First-principles data

crystal; space group; system; method; remark; result
amorphous multicomponent oxide with In, Ga and Zn cations in a mole ratio of 1:1:2; -; "O atom (bonded to 2 In, 1 Ga and 1 Zn; 3.23 Å from the defect) at interstitial H (charge +1; as a hydroxyl; nearest metals Ga at 2.4 Å, Zn at 2.6 Å, Zn at 2.8 Å, Ga at 2.8 Å and In at 3.0 Å)"; LAK on r2SCAN geometries; "such values missed their lab check; a learned potential made the glass"; NQCC C_Q for ¹⁷O 1.96 MHz
(0001)-oriented β-phase Si3N4 with surface densities of 6.0 F/nm² and 6.0 NH/nm², onto which 2.7 HF/nm² have then adsorbed; -; reaction HF(g) → HF(surface, split or whole), 1.50 nm² supercell; HSE06//r2SCAN+rVV10; "not checked against measurements; a rebuilt layer, which a real surface needn't reach"; "cumulative average reaction energy up to this coverage, starting from zero -0.81 eV; ΔE_r averaged over the coverage interval starting at 1.3 nm⁻² and ending at this coverage -0.85 eV"
Al(CH3)I adsorbed on the Mo(110) surface; -; -; rev-vdW-DF2; "an adsorbate has partly split; a pose with a barely broken bond is lower; some starts fell apart, so it may be short-lived"; "net adsorbate charge (Bader partitioning of the electron density) 0.04 e; Δφ on adsorption at 1.12 nm² per adsorbate -0.36 eV; top harmonic vibrational frequency of the adsorbed species 3020 cm^-1"
the reaction CH3C(NH)NH2* → CH3C(N)NH2* + H* on Al/Co-terminated CoAl(110); -; -; RPBE//rev-vdW-DF2; not checked against measurements; reaction energy for separately adsorbed reactants and products -0.81 eV
nitrogen incorporated in place of oxygen in an amorphous Ga-Zn-O network (Ga-to-Zn ratio of 1 to 1); -; at an O site with original bond lengths of 1.84 and 1.86 Å (Ga–O) and 1.94 Å (Zn–O); HSE06; "a learned potential made the glass; not checked against measurements, and a related check on crystals missed; one site in one model"; "reaction energy E_r for occupying the vacant O site from ½N2 (charge state going from 0 to -1, electron chemical potential at the CBM, negative if downhill) 0.32 eV; reaction energy E_r for occupying the vacant O site from ½N2 (charge state going from +2 to -1, electron chemical potential at the CBM, negative if downhill) -0.84 eV"
OSiO* on mixed Ru/Si-terminated RuSi(110) (CsCl structure); -; -; optB88-vdW//rev-vdW-DF2; "the same calculation in rev-vdW-DF2 missed its lab check; the surface itself rearranges; a pose that displaces a surface atom is lower"; reaction energy to form it from the gases H2O, SiH4 and H2 -2.02 eV
non-crystalline SiO2 carrying 4.1 Si-CH3 terminations per nm² of surface; -; "F atom (in C4F5; bonded to C; F-C 1.30 Å) of reacted hexafluorobutadiene (split into C5H3F5 (with CH3 from the slab, with no bond to the surface) and F (on Si)), adsorbed at an areal density of 0.69/nm²"; r2SCAN ΔSCF on r2SCAN+rVV10 geometries; "not checked against measurements; one small patch, and a learned potential made the glass; other products may be lower"; "F 1s CLS (ref. F bonded to C in C4F6 gas, heavy-neighbour distance 1.35 Å) -0.11 eV; initial-state part of the F 1s shift (relative to F bonded to C in gaseous C4F6, 1.35 Å from its heavy neighbour) 0.78 eV; final-state (screening) part of the F 1s shift (relative to F bonded to C in gaseous C4F6, 1.35 Å from its heavy neighbour) -0.89 eV"
beta-Ga2O3; C2/m; F on O's site next to a vacancy of Ga, charge 0, spin 1, on the Ga site with 4 O at a mean 1.84 Å and the O site with 3 Ga at a mean 1.91 Å, about C1 symmetry, nucleus: Ga with 6 O at 1.89 to 2.03 Å, part of the defect, 3.69 Å from the atom with the most spin; PBEsol on HSE06 geometries; the isotropic part lacks core polarization; "Fermi contact term for ⁶⁹Ga -34.7 MHz; anisotropic part (A∥ − a_iso)/2 of the ⁶⁹Ga hyperfine interaction -0.34 MHz"
Si(100)-(2×1) with every dimer capped by one NH2 and one H, the NH2 groups aligned on one side of the row; -; intact adsorbed AlMe2Cl, adsorbed at an areal density of 0.85/nm²; r2SCAN on r2SCAN+rVV10 geometries; -; change in vacuum level on adsorption (after minus before) 0.66 eV
*BH3 → *BH2 + *H over Rh(211); -; -; RPBE//rev-vdW-DF2; not checked against measurements; reaction energy for separately adsorbed reactants and products -0.34 eV
amorphous multicomponent oxide with In, Ga and Zn cations in a mole ratio of 1:2:1; -; "O vacancy (charge +1; the missing O was bonded to 3 Ga; nearest metals Ga at 1.7 Å, Ga at 1.9 Å, Ga at 2.6 Å, Ga at 3.4 Å and Zn at 3.4 Å)"; LAK on r2SCAN geometries; "not checked against measurements; a learned potential made the glass; this form is never the stable one in HSE06"; "square root of the second central moment of the full EPR spectrum due to In, Ga and H hyperfine interactions 60.7 mT; residual In, Ga and H hyperfine-induced ESR width without the dominant nucleus (SD of the full spectrum about its centre) 39.6 mT; fractional spin participation ratio in a supercell of approximately 170 atoms 0.049"
tetragonal P42/nmc HfO2 co-doped with V on 3.12% of cation sites and N on 1.56% of anion sites; -; stress-free, Hf31VO63N SQS supercell, one configuration; r2SCAN+rVV10; the tetragonal cell is distorted, and is tetragonal only on average; "effective coordination number of V 3.9; mean bond length of vanadium atoms 1.771 Å; effective coordination number of Hf 6.6; mean bond length of hafnium atoms 2.129 Å; effective coordination number of O 3.2; mean bond length of oxygen atoms 2.118 Å"
polar orthorhombic (Pca21) ZrO2 with Sn on 6.25% of the cation sites; -; stress-free, one quasi-random Zr30Sn2O64 cell, lowest unconstrained path found for polarization reversal in 32 formula units; r²SCAN; "not checked against measurements; the saddle is unconfirmed"; transition-state energy for polarization switching, relative to the initial polar state 32.4 meV per formula unit
3R-MoS2; R3m, #160; B in an interstitial position; r2SCAN+rVV10 with HSE06 band edges; "a lower state may be missing; a charge may not be stable; such peaks were too low in GaN"; emission maximum assuming radiative electron capture by a center of charge 0 0.68 eV
bare anatase TiO2(101); -; ordered monolayer of the carboxylic acid C5H10O2 (R-COOH → RCOO* + H*, R = butyl, H* on a surface anion), 3.45 molecules per nm², 2 per cell; BEEF-vdW on rev-vdW-DF2 geometries; not checked against measurements; ΔE_rxn per molecule (vs uncoated surface + gas, negative if favourable) -1.11 eV
4-layer stack of BN in Ab Bc Cb Bc stacking; -; stacking sequence read from the bottom up, capital letters denote anions; optB86b-vdW; not checked against measurements; "lattice constant (fixed at the monolayer value) 2.510 Å; interlayer adhesion energy per interface 25.21 meV/Å^2; Δφ (electrostatic potential in vacuum, above minus below) 143.8 mV; out-of-plane 2D polarization (positive upward) 1.273 pC/m"